crystal & method & remark & result \\
\hline
P42/mnm MgSb2O6(100) on Pm-3m BaZrO3(100) & r²SCAN+rVV10 with HSE06 band edges & - & valence offset (film less substrate) -1.12 eV; conduction offset (film less substrate) -2.52 eV \\
Cc Cu$_2$SiSe$_3$ (010)/Ia-3 Gd$_2$O$_3$ (110) heterojunction & r²SCAN+rVV10 with HSE06 band edges & 4f levels left out & valence offset (film less substrate) 3.14 eV; conduction offset (film less substrate) -0.84 eV \\
P2/c ScTaO$_4$ (010) covered by Fm-3m InTe (100) & r²SCAN+rVV10 with HSE06 band edges & this method failed a lab check: a barrier's change between two metals on one substrate & electron barrier 2.02 eV; hole barrier 3.77 eV \\
Ti$_2$In$_5$/6H-SiC (000-1) Schottky junction & r²SCAN with HSE06 band edges & this method failed its lab check & electron barrier 1.47 eV; hole barrier 1.44 eV \\
KTaO$_3$–PbSnO$_3$ heterointerface (substrate: PbSnO$_3$(001)) & a dielectric-dependent hybrid with spin–orbit coupling & this method failed a lab check: barrier for electrons & electron barrier from the first layer into the second -0.088 eV \\
amorphous B$_{0.9}$Ti$_{0.1}$O$_{1.55}$ on top of GaP & r²SCAN with hybrid band edges & a learned potential made the glass; this method failed its lab check & electron barrier 2.242 eV; hole barrier 4.193 eV \\
R3m MoS$_2$ (0001)/R-3m KHoS$_2$ (0001) heterojunction & r²SCAN+rVV10 with HSE06 band edges & 4f levels left out & valence offset (film less substrate) -0.55 eV; conduction offset (film less substrate) -2.32 eV \\
2D heterostructure ZrNI/MgAl$_2$Se$_4$ & r²SCAN+rVV10 with HSE06 band edges & this method failed a lab check: barrier for holes & hole barrier from the lower sheet into the upper -0.010 eV \\
Pnma Ni2Si(100) on Pna21 LiB3O5(100) & r²SCAN+rVV10 with HSE06 band edges & this method failed a lab check: a barrier's change between two metals on one substrate & electron barrier 3.97 eV; hole barrier 4.45 eV \\
R-3 CaSnO$_3$ (10-14) with a Pnma Cr$_3$C$_2$ (001) overlayer & r²SCAN+rVV10 & - & shortest distance across 1.92 Å; interface dipole 1.56 eV \\
Fm-3m Rb$_2$SnCl$_6$ (110) with a Fm-3m CaS (100) overlayer & r²SCAN+rVV10 & - & work of separation 0.15 J/m²; shortest distance across 3.10 Å; interface dipole 0.16 eV \\
BaZr$_{0.5}$Sn$_{0.5}$O$_3$–BaZr$_{0.5}$Ge$_{0.5}$O$_3$ heterointerface (substrate: BaZr$_{0.5}$Ge$_{0.5}$O$_3$(001)) & a dielectric-dependent hybrid with spin–orbit coupling & - & hole barrier from the first layer into the second -0.326 eV; calculated first layer's gap 6.825 eV; calculated second layer's gap 5.997 eV \\
amorphous Be$_{0.8}$Ti$_{0.2}$O$_{1.2}$ on top of 4H-SiC & r2SCAN & a learned potential made the glass & insulator density 2.652 g/cm³; insulator's optical permittivity 3.164 \\
Pbca ZnSb (010)/R-3m KNdTe$_2$ (0001) heterojunction & r²SCAN+rVV10 with HSE06 band edges & 4f levels left out & valence offset (film less substrate) -0.70 eV \\
amorphous InTaO$_4$ on top of single-layer MoS$_2$ & r²SCAN with hybrid band edges & a learned potential made the glass; this method failed its lab check & electron barrier 0.655 eV; hole barrier 1.969 eV \\
amorphous Ge$_3$N$_4$ on top of Ge (100) & r²SCAN with HSE06 band edges & doubtful; this method missed its lab check & hole barrier 1.73 eV \\